Computed values

Compound; Space group; Case; Method; Si-F-Si angle [degrees]
4H-SiC; P63mc; F on C's site next to a vacancy of C, 4H polytype, charge +2, C1 symmetry, atom: the defect's F, with 2 Si as neighbours; r2SCAN meta-GGA; 125